Simulation summary

Ca3Bi2Sb (space group P-31m) | DFT-PBEsol | calculated electronic gap between occupied and empty levels 0.000 eV
monoclinic LaGaSbBi (space group P21), Ge_Bi, 1 out of 8 | DFT-HSE06 | calculated electronic gap between occupied and empty levels 0.000 eV
rhombohedral ordered In0.25Ga0.75P0.75As0.25 (space group R3m), As_In⁰, cell size N_atoms = 32 | DFT-PBEsol | calculated electronic gap between occupied and empty levels 0.093 eV
rhombohedral SrLa2SnO6 (space group R3), Ce_La (site 2 of 2), 1 out of 8 | RS-DDH | calculated electronic gap between occupied and empty levels 3.378 eV | total magnetic moment per cell 1 μ_B | largest single-site spin moment (m_max) 0.976 μ_B
monoclinic Sn3PtS6Te2 (space group Cm), V_S⁰ (site 1 of 4), cell size N_atoms = 24 | DFT (LDA) | calculated electronic gap between occupied and empty levels 0.088 eV
chalcopyrite MgGeAs2, Cl_As, 1 out of 16 | TM | calculated electronic gap between occupied and empty levels 0.019 eV
chalcopyrite MgSiAs2 (space group I-42d), Co_Si, 1 out of 10 | DFT (LDA) | calculated electronic gap between occupied and empty levels 0.000 eV
Föppl-structure LiO, As_O, doped with 25% arsenic | r²SCAN+SOC (remark: doubtful) | calculated electronic gap between occupied and empty levels 0.000 eV
orthorhombic Ca2AuN (space group Cmcm) | DFT-PBEsol | calculated electronic gap between occupied and empty levels 0.000 eV
rhombohedral Sc3BSn (space group R-3m) | DFT-HSE06 | calculated electronic gap between occupied and empty levels 0.000 eV
zinc blende AlSb, Ta_Al, 1 out of 27 | DFT (LDA) | calculated electronic gap between occupied and empty levels 0.080 eV
tetragonal Pb3Sn2S4Se (space group I4mm), Sb_Sn (next to 2 S and 4 Se), 1 out of 10 | DFT-HSE06 | calculated electronic gap between occupied and empty levels 0.000 eV
trigonal Cs3Cl2Br (space group P-3m1), Se_Br, 1 out of 4 | DD-RSH-CAM | calculated electronic gap between occupied and empty levels 3.734 eV | total magnetic moment per cell 1 μ_B | largest single-site spin moment (m_max) 0.541 μ_B
monoclinic ordered In0.875Ga0.125Te (space group C2) | DFT-r2SCAN | calculated electronic gap between occupied and empty levels 0.000 eV
rhombohedral ScZn2BiO6 (space group R3) | r²SCAN50 | calculated electronic gap between occupied and empty levels 6.205 eV
pyrite-type PdSe2, Pb_Pd, 1 out of 8 | WC | calculated electronic gap between occupied and empty levels 0.000 eV
hexagonal Zn2Mo3O8 (space group P63mc), As_O (next to 2 Mo and 1 Zn), 1 out of 16 | DFT-HSE06 | calculated electronic gap between occupied and empty levels 0.000 eV
zinc-blende InSb (space group F-43m), Ge substituting for In, 1 in 16 | DFT-r2SCAN | calculated electronic gap between occupied and empty levels 0.000 eV
hexagonal GaSe (space group P-6m2), Pt_Se (site 2 of 2), doped with 25% platinum | DFT-HSE06 | calculated electronic gap between occupied and empty levels 0.000 eV
orthorhombic ZnVO3 (space group Cmcm) | DFT-HSE06 | calculated electronic gap between occupied and empty levels 3.877 eV | largest single-site spin moment (m_max) 0.797 μ_B
tetragonal SnGeSi (space group I-4m2), V_Ge⁰, cell size N_atoms = 30 | DFT-HSE06 | calculated electronic gap between occupied and empty levels 0.000 eV
cubic WMo2Cr (space group F-43m), Sb_Cr, 1 out of 8 | SCAN+rVV10 | calculated electronic gap between occupied and empty levels 0.000 eV
cubic Ga4As3Bi (space group P-43m), Sb_Bi, 1 out of 4 | DFT-PBEsol | calculated electronic gap between occupied and empty levels 0.000 eV
monoclinic GaAl5N5P (space group Cm), O_N (site 2 of 5), 1 out of 15 | DFT (LDA) | calculated electronic gap between occupied and empty levels 0.000 eV